Computed values

At the transition-state theory on rev-vdW-DF2//r2SCAN+rVV10 level, the reaction C10H23Si* + H2 → C10H24Si + H* at a full inhibitor layer of (dimethylamino)dimethyl(octyl)silane (bound by SiMe2(nOct)(NMe2) + H* → SiC10H23* + C2H7N; 0.7 per nm²) on methyl-terminated amorphous SiO2 with residual OH (2.8 Si-CH3 and 1.4 OH per nm²), a model of SiOCH (1.45 nm² supercell, gas pressure 10 Pa) (remark: r2SCAN+rVV10 missed its lab check on layers' densities and losses; crowded by its periodic images; one patch of a glass that a learned potential made; the slab may have a lower form) shows a log10 of the site-normalised net rate (s⁻¹) at 150 °C, parallel reactions not considered of -26.5, a log10 of the site-normalised net rate (s⁻¹) at 250 °C, parallel reactions not considered of -20.9, a log10 of the site-normalised net rate (s⁻¹) at 350 °C, parallel reactions not considered of -17.0 and a log10 of the site-normalised net rate (s⁻¹) at 450 °C, parallel reactions not considered of -14.2.
At the r2SCAN+rVV10 level, the reaction C5H9O2* + H2 → tBuCOOH + H* at a full inhibitor layer of pivalic acid (bound by tBuCOOH → C5H9O2* + ½ H2; 3.8 per nm²) on clean Ru(0001) surface (cell footprint 1.57 nm²) (remark: this method missed its lab check on layers' densities and losses; a bond of the adsorbed molecule is much longer than in the gas) shows an activation barrier relative to the adsorbed state of 0.75 eV.
According to optB88-vdW//r2SCAN+rVV10, the reaction N-H* + MoO2Cl2 → N-MoO2Cl* + HCl on amine-functionalized monoclinic HfO2(001) bearing 3.8 bridging NH2 and 3.8 bridging OH groups per square nanometer (cell footprint 1.06 nm²) (remark: r2SCAN+rVV10 missed its lab check on barriers; a higher saddle may lie on the way; the slab has a lower form) has an activation barrier relative to the adsorbed state of 1.11 eV and a transition-state energy relative to the separated reactants of -0.57 eV.
According to r2SCAN+rVV10, the reaction BuSH → SBu* + H* (by S-H scission, with the H going to the surface's N; BuSH = butanethiol) on distorted cubic TaN(100), bare (cell footprint 1.54 nm²) (remark: a structure isn't fully relaxed; the ideal slab's distortion is peculiar to this cell) has a q_Bader of the reacting Ta atom at the transition state of 1.91 e, a q_Bader of the reacting N atom at the transition state of -1.74 e, a q_Bader of the reacting S atom at the transition state of -0.40 e and a q_Bader of the reacting H atom at the transition state of 0.27 e.
According to rev-vdW-DF2//r2SCAN+rVV10, methoxo(methyl)bis(methylcyclopentadienyl)hafnium adsorbed on amorphous Si3N4 with F and NH surface densities of 4.3 and 4.3 nm⁻², respectively (cell footprint 1.16 nm²) (remark: not checked against measurements; one patch of a glass that a learned potential made; the slab has a lower form) has an energy change on adsorption of the intact molecule (negative if bound) of -0.91 eV.
At the transition-state theory on r2SCAN+rVV10 level, the reaction [C4H9S]* + Si2Cl6 → Cl* + [C4H9S]Si(SiCl3)Cl2 at a full inhibitor layer of butanethiol (bound by BuSH → C4H9S* + ½ H2; 5.6 per nm²), less one molecule per cell, on bare TiN(100) slab (1.78 nm² supercell, gas pressure 10 Pa) (remark: not checked against measurements; the reference layer relaxed to a lower form; with estimated vibrations) shows an E_a(from adsorbed state, 400 °C) in the Arrhenius rate law of 2.13 eV, a log10 of the attempt frequency for reaction from the adsorbed state in s⁻¹ at 400 °C of 11.8, a log10(k/s⁻¹) from the adsorbed state at 400 °C of -4.2 and a log10 of the reaction probability at 400 °C of -18.9.
At the transition-state theory on HSE06-D3(BJ)//r2SCAN+rVV10 level, the reaction Ru(tmm)(CO)3 → Ru(tmm)(CO)2* + CO (Ru(tmm)(CO)3 = tricarbonyl(trimethylenemethane)ruthenium) at a full inhibitor layer of ethanol (bound by EtOH + OH* → C2H5O* + H2O; 5.7 per nm²) on (0001) surface of wurtzite CoO bearing 5.7 bridging OH groups per square nanometre, representing cobalt native oxide (1.40 nm² supercell, gas pressure 10 Pa) (remark: not checked against measurements; from a constrained structure, not a true saddle; the inhibitors move aside, over an unknown barrier; with estimated vibrations) shows a log10(k/s⁻¹) from the adsorbed state at 250 °C of -39.5.
At the transition-state theory on r2SCAN+rVV10 level, H2 adsorbed on OH-terminated amorphous Ta2O5 (4.7 OH per nm²) carrying O-Ru(C5H5)* formed via O-H* + RuCp2 → O-Ru(C5H5)* + CpH (cell footprint 1.27 nm²) (remark: not checked against measurements; a bond of the adsorbed molecule is much longer than in the gas; one patch of a glass that a learned potential made; the reference surface relaxed to a lower form; the slab has a lower form) shows an E_a(molecular desorption, 250 °C) in the Arrhenius rate law of 0.42 eV, a log10 of the desorption prefactor of the molecularly adsorbed species in s⁻¹ at 250 °C of 15.5, a log10(k_des/s⁻¹) for molecular desorption at 150 °C of 10.4, a log10(k_des/s⁻¹) for molecular desorption at 250 °C of 11.4, a log10(k_des/s⁻¹) for molecular desorption at 350 °C of 12.0 and a log10(k_des/s⁻¹) for molecular desorption at 450 °C of 12.5.
According to r2SCAN+rVV10, the reaction Si-H* + Hf(NEtMe)4 → Si-NEtMe* + HfH(NEtMe)3 (Hf(NEtMe)4 = tetrakis(ethylmethylamido)hafnium) on 4H-SiC(0001) with 1 ML of H (one atop each surface Si) (cell footprint 1.56 nm²) (remark: on the hexagonally stacked one of this polytype's two terraces) has a d_TS(Si–N) of the bond formed in the reaction of 2.13 Å, a d_TS(Hf–H) of the bond formed in the reaction of 2.40 Å, a Si–H separation at the saddle point for the bond that breaks of 1.63 Å and a TS imaginary frequency (lower bound) of 31 cm^-1.
According to ωB97M-V//r2SCAN+rVV10, the reaction Mo(cht)(CO)3 → Mo(cht)(CO)2* + CO (Mo(cht)(CO)3 = tricarbonyl(cycloheptatriene)molybdenum) on hydroxylated m-ZrO2(-111), bridging OH coverage 4.5 nm⁻² (cell footprint 1.33 nm²) (remark: r2SCAN+rVV10 missed its lab check on barriers; a lower, reacted state exists; includes a rearrangement of the surface; the saddle may be that of another motion) has an activation barrier relative to the adsorbed state of 1.95 eV.
According to transition-state theory on r2SCAN+rVV10, (cyclopentadienyl)trimethoxohafnium adsorbed on a full inhibitor layer of acetylacetone (enol) (bound by Hacac → C5H7O2* + ½ H2; 2.7 per nm²) on clean Cu(111) surface (cell footprint 1.48 nm²) (remark: not checked against measurements; the inhibitors move aside, over an unknown barrier; with estimated vibrations) has a log10(k_des/s⁻¹) for molecular desorption at 150 °C of 12.0.
According to transition-state theory on optB88-vdW//r2SCAN+rVV10, the reaction SiH3(NiPr2) → SiH2(NiPr2)* + H* (SiH3(NiPr2) = (diisopropylamino)silane) at a full inhibitor layer of butanethiol (bound by BuSH → C4H9S* + ½ H2; 6.1 per nm²) on clean W(110) surface (1.48 nm² supercell, gas pressure 10 Pa) (remark: not checked against measurements; from a constrained structure, not a true saddle; with estimated vibrations) has an E_a(from adsorbed state, 250 °C) in the Arrhenius rate law of 6.01 eV, a log10(k/s⁻¹) from the adsorbed state at 250 °C of -45.9 and a log10 of the reaction probability at 250 °C of -59.6.
According to transition-state theory on optB88-vdW//r2SCAN+rVV10, the reaction O-H* + SiCl4 → O-SiCl3* + HCl on amorphous Al2O3 with 7.2 OH per nm² (1.11 nm² cell, gas at 10 Pa) (remark: r2SCAN+rVV10 missed its lab check on sticking probabilities; a lower path may exist; an adduct forms first, over the path's highest saddle; one patch of a glass that a learned potential made; other bonds change too; the slab has a lower form) has a log10 of the reaction probability at 250 °C of -0.3.
According to transition-state theory on r2SCAN+rVV10, the reaction Ru(EtCp)2 → C14H17Ru* + H* (by C-H scission, on the surface's metal atoms; Ru(EtCp)2 = bis(ethylcyclopentadienyl)ruthenium) on β-Mo2N-type W2N(001), tetragonal, bare (1.46 nm² supercell, gas pressure 10 Pa) (remark: this method missed its lab check on sticking probabilities; crowded by its periodic images; the adsorbed molecule has a nearly broken bond; the slab has a lower form) has an E_a(from adsorbed state, 250 °C) in the Arrhenius rate law of 0.14 eV, a log10 of the attempt frequency for reaction from the adsorbed state in s⁻¹ at 250 °C of 13.3 and a log10(k/s⁻¹) from the adsorbed state at 250 °C of 11.9.
According to transition-state theory on rev-vdW-DF2//r2SCAN+rVV10, the reaction [C4H11O3Si]H* + MoO2Cl2 → [C4H11O3Si]MoO2Cl* + HCl at a full inhibitor layer of butyltrihydroxysilane (bound by Si(nBu)(OH)3 → SiC4H11O3* + ½ H2; 5.2 per nm²) on bare Mo(110) (1.54 nm² cell, gas at 10 Pa) (remark: not checked against measurements; from a constrained structure, not a true saddle; the adsorbed precursor is ionized, so this holds only at about one per cell; the reference layer relaxed to a lower form; the top may be a constrained point on the way into the layer; with estimated vibrations) has an E_a(from adsorbed state, 400 °C) in the Arrhenius rate law of 1.63 eV and a log10(k/s⁻¹) from the adsorbed state at 400 °C of -0.4.
According to transition-state theory on optB88-vdW//r2SCAN+rVV10, the reaction MoO2Cl2 → MoOCl2* + O* at a full inhibitor layer of aniline (bound by aniline → C6H6N* + H*; 4.5 per nm²) on bare C54-TiSi2(001) (1.57 nm² cell, gas at 10 Pa) (remark: not checked against measurements; from a constrained structure, not a true saddle; the product can fall back, so it assumes a further step that takes 1 s; the slab has a lower form; the top may be a constrained point on the way into the layer; with estimated vibrations) has a log10 of the site-normalised net rate (s⁻¹) at 250 °C, parallel reactions not considered of -10.9 and a log10 of the site-normalised net rate (s⁻¹) at 400 °C, parallel reactions not considered of -9.0.
At the r2SCAN+rVV10 level, the reaction [C2H5O]* + MoO2Cl2 → Cl* + [C2H5O]MoO2Cl at a full inhibitor layer of ethanol (bound by EtOH + OH* → C2H5O* + H2O; 3.4 per nm²), less one molecule per cell, on amorphous MoO3 slab with a surface OH density of 4.1 per nm², modeling the native oxide on molybdenum (cell footprint 1.46 nm²) (remark: not checked against measurements; from a constrained structure, not a true saddle; one patch of a glass that a learned potential made; the constraint may raise the top; the products lie above the transition state) shows a transition-state energy relative to the separated reactants of -0.56 eV.
At the HSE06-D3(BJ)//r2SCAN+rVV10 level, MoF6 adsorbed on amorphous InGaZnO4 with 6.9 OH per nm² (1.16 nm² cell) (remark: not checked against measurements; a lower, reacted state exists; includes a rearrangement of the surface; one patch of a glass that a learned potential made; the slab has a lower form) shows an energy change on adsorption of the intact molecule (negative if bound) of -2.18 eV.